Computed values

According to LAK on r2SCAN geometries, a Ga atom (bonded to 4 O; 3.16 Å from the defect) at an O vacancy (charge +2; the missing O was bonded to 1 In, 1 Ga and 1 Zn; nearest metals Ga at 2.3 Å, In at 2.5 Å, Zn at 2.7 Å, Ga at 2.7 Å and Ga at 3.2 Å) in amorphous InGaZnO4 (remark: such values missed their lab check; a learned potential made the glass) has a nuclear quadrupole coupling constant C_Q of ⁷¹Ga of -20.2 MHz.